magnesium tungsten selenide Mg2WSe5 in P21/c, no. 14 | r2SCAN+rVV10 | mean atomic volume 23 Å3/atom
magnesium beryllium hydride MgBeH4 in Pnma, no. 62 | DFT (r2SCAN) | mean atomic volume 9 Å3/atom
Bi1 Co1 O6 Y1 in P-1, no. 2 | r2SCAN+U+rVV10 | mean atomic volume 12 Å3/atom
palladium gold gallium oxide Pd2AuGaO5 in P-1, no. 2 | DFT (r2SCAN) | mean atomic volume 13 Å3/atom